Simulation summary

* Ag2ZnSiTe4 (I-4): HSE06 Δn at 248 nm (HSE06 bands) 0.556, index of refraction at λ = 248 nm (HSE06) 2.69
* Cu2MgSiTe4 (I-42m): HSE06 Δn at 248 nm (HSE06 bands) 0.496, index of refraction at λ = 248 nm (HSE06) 2.74